tetragonal BaO6SrTi2 [#107], iron on the titanium site (Fe_Ti), substitution level 1/6
functional: r²SCAN
total magnetic moment per cell: 4 μB
maximum site-projected spin moment: 3.426 μB

tetragonal H2LiN, carbon on the nitrogen site (C_N), x_C = 25%
functional: r²SCAN
total magnetic moment per cell: 1 μB

rhombohedral AlGa3O6 [#146], nitrogen on the oxygen site (N_O) (site 1 of 2), x_N = 16.7%
functional: GGA-PBE
total magnetic moment per cell: 1 μB
maximum site-projected spin moment: 0.525 μB

monoclinic AlNbO4 [#12], nitrogen on the oxygen site (N_O) (site 2 of 4), substitution level 1/32
functional: PW91
total magnetic moment per cell: 1 μB
maximum site-projected spin moment: 0.637 μB

monoclinic Ge5N8Si [#6], neutral nitrogen vacancy defect (v_N) (site 4 of 8), periodic cell with 28 atoms
functional: GGA-PBE
remark: doubtful: the moment doesn't fit the electron count, so bands are partly filled on this k-mesh
total magnetic moment per cell: 0.562 μB
maximum site-projected spin moment: 0.155 μB

trigonal Al5GaN6 [#157], carbon on the nitrogen site (C_N) (site 2 of 3), x_C = 16.7%
functional: PBE+D3(BJ)
total magnetic moment per cell: 1 μB
maximum site-projected spin moment: 0.414 μB

chalcopyrite CuGaSe2 [I-42d], neutral Cu-on-Se antisite, 32-atom cell
functional: LDA
remark: doubtful
total magnetic moment per cell: 0.001 μB
maximum site-projected spin moment: 0.000 μB

AgCrZrSe4 [P2/m], Mg substituting for Cr, 1 in 4
functional: r²SCAN
remark: doubtful: the moment doesn't fit the electron count, so bands are partly filled on this k-mesh
total magnetic moment per cell: 8.298 μB
maximum site-projected spin moment: 2.887 μB

trigonal AlAs2Ga2Sb [#156], iron on the gallium site (Fe_Ga) (next to 1 As and 3 Sb), substitution level 1/8
functional: HSEsol
remark: doubtful: the k-mesh, or the interpolation on it, may be too coarse
total magnetic moment per cell: 3 μB
maximum site-projected spin moment: 3.176 μB

CsReO4 [Fddd], Mo substituting for Re, 1 in 4
functional: GGA-PBE
total magnetic moment per cell: 1 μB
maximum site-projected spin moment: 0.206 μB

KRbAgAlF6 [F-43m], neutral K vacancy, 40-atom cell
functional: GGA-PBE
total magnetic moment per cell: 1 μB
maximum site-projected spin moment: 0.187 μB

rhombohedral F6LiP [#148], neutral lithium interstitial (Li_i), biaxially strained by +3% in the (0001) plane (ordered-cell indices), supercell of 32 atoms
functional: GGA-PBEsol
total magnetic moment per cell: 1 μB
maximum site-projected spin moment: 0.334 μB

trigonal Ge5Si6Sn [#156], neutral silicon vacancy defect (v_Si) (site 2 of 6), periodic cell with 36 atoms
functional: r²SCAN
remark: doubtful
total magnetic moment per cell: 0.223 μB
maximum site-projected spin moment: 0.049 μB

rhombohedral InN2Sc [#166], carbon on the nitrogen site (C_N) (next to 6 In), x_C = 6.25%
functional: GGA-PBEsol
remark: doubtful
total magnetic moment per cell: 0.001 μB
maximum site-projected spin moment: 0.000 μB

triclinic Al5As6In2P [#1], neutral arsenic vacancy defect (v_As) (site 2 of 6), periodic cell with 28 atoms
functional: r²SCAN
remark: doubtful: the moment doesn't fit the electron count, so bands are partly filled on this k-mesh
total magnetic moment per cell: 0.532 μB
maximum site-projected spin moment: 0.045 μB

zinc-blende CSn [#216], neutral tin vacancy defect (v_Sn), periodic cell with 32 atoms
functional: PW91
remark: doubtful: the moment doesn't fit the electron count, so bands are partly filled on this k-mesh
total magnetic moment per cell: 2.956 μB
maximum site-projected spin moment: 0.218 μB

rhombohedral N2SiZn [#160], gallium on the silicon site (Ga_Si), substitution level 1/7
functional: PBEsol+D3(BJ)
remark: doubtful
total magnetic moment per cell: 0.054 μB
maximum site-projected spin moment: 0.011 μB

4H-SZn [#186], arsenic on the sulfur site (As_S) (site 1 of 2), substitution level 1/16
functional: rSCAN
remark: doubtful: the moment doesn't fit the electron count, so bands are partly filled on this k-mesh
total magnetic moment per cell: 0.777 μB
maximum site-projected spin moment: 0.178 μB

orthorhombic La3NbO7 [#63], neutral niobium vacancy defect (v_Nb), periodic cell with 44 atoms
functional: GGA-PBE
total magnetic moment per cell: 4.997 μB
maximum site-projected spin moment: 0.560 μB

tetragonal GeO2 [#96], neutral germanium vacancy defect (v_Ge), periodic cell with 24 atoms
functional: rev-vdW-DF2
total magnetic moment per cell: 4 μB
maximum site-projected spin moment: 0.793 μB

delafossite CuO2Sc [#166], neutral copper vacancy defect (v_Cu), periodic cell with 28 atoms
functional: PBEsol+U
total magnetic moment per cell: 1 μB
maximum site-projected spin moment: 0.150 μB

hexagonal AlGaIn2O6 [#187], zinc on the indium site (Zn_In), substitution level 1/6
functional: GGA-PBE
total magnetic moment per cell: 1 μB
maximum site-projected spin moment: 0.089 μB

hexagonal Ge3Hf3N8 [#174], bismuth on the germanium site (Bi_Ge), substitution level 1/6
functional: GGA-PBE
remark: doubtful
total magnetic moment per cell: 0.333 μB
maximum site-projected spin moment: 0.067 μB

monoclinic Ga4InP5 [#8], neutral gallium vacancy defect (v_Ga) (site 3 of 4), periodic cell with 30 atoms
functional: SCAN
remark: doubtful: the moment doesn't fit the electron count, so bands are partly filled on this k-mesh
total magnetic moment per cell: 1.405 μB
maximum site-projected spin moment: 0.171 μB

monoclinic HfO4Zr [#12], antimony on the zirconium site (Sb_Zr), x_Sb = 16.7%
functional: r²SCAN+D3(BJ)
total magnetic moment per cell: 1 μB
maximum site-projected spin moment: 0.158 μB

AsO4P, fluorine on the oxygen site (F_O) (site 1 of 3) in a sheet, substitution level 1/16
functional: GGA-PBE
total magnetic moment per cell: 1 μB
maximum site-projected spin moment: 0.426 μB

hexagonal Br3CsV [#194], neutral vanadium vacancy defect (Va_V), periodic cell with 30 atoms
functional: GGA-PBEsol
remark: not the ground state
total magnetic moment per cell: 13 μB
maximum site-projected spin moment: 2.260 μB

monoclinic GeHf2O8Si [#5], tantalum on the hafnium site (Ta_Hf) (site 2 of 2), substitution level 1/4
functional: LDA
total magnetic moment per cell: 1 μB
maximum site-projected spin moment: 0.428 μB

trigonal CdSSeZn [#156], gallium on the zinc site (Ga_Zn), substitution level 1/9
functional: PBE+D3(BJ)
remark: doubtful
total magnetic moment per cell: 0.500 μB
maximum site-projected spin moment: 0.106 μB

SSeTi, neutral selenium vacancy defect (v_Se) in a sheet, periodic cell with 36 atoms
functional: GGA-PBE
total magnetic moment per cell: 1.313 μB
maximum site-projected spin moment: 0.123 μB

Rb3InS3 [C2/m], Pb substituting for In, 1 in 4
functional: HSE06@PBE
total magnetic moment per cell: 1 μB
maximum site-projected spin moment: 0.125 μB

rhombohedral MgO2Zn [#160], lithium on the magnesium site (Li_Mg), 25% lithium-substituted, +0.8% equibiaxial strain in (0001) ∥ cubic {111}
functional: LDA
remark: doubtful: the moment doesn't fit the electron count, so bands are partly filled on this k-mesh
total magnetic moment per cell: 0.642 μB
maximum site-projected spin moment: 0.116 μB